Computed values

- amorphous In-Ga-Zn oxide (In:Ga:Zn = 3:1:2), In atom (bonded to 5 O; to 6 O without the defect; 2.06 Å from the defect) at an O vacancy (charge +2; the missing O was bonded to 1 In, 2 Ga and 1 Zn; nearest metals Zn at 2.0 Å, In at 2.1 Å, Ga at 2.2 Å, Ga at 2.3 Å and In at 3.7 Å): LAK on r2SCAN geometries (remark: such values missed their lab check, which had only other elements; a learned potential made the glass; includes a lasting rearrangement of the glass) quadrupole coupling constant C_Q of ¹¹⁵In -327 MHz
- addition reaction MoO2F2 + Si2H6 → Mo(SiH3O)2F2 in the gas phase: ωB97M-V//ωB97X-D3(BJ) (remark: not checked against measurements) enthalpy change of the reaction at 298 K -154.7 kJ mol⁻¹, reaction Gibbs energy Δ_rG at 100 °C and 1 bar -108.1 kJ mol⁻¹, reaction Gibbs energy Δ_rG at 200 °C and 1 bar -93.6 kJ mol⁻¹, reaction Gibbs energy Δ_rG at 300 °C and 1 bar -78.8 kJ mol⁻¹, reaction Gibbs energy Δ_rG at 400 °C and 1 bar -63.9 kJ mol⁻¹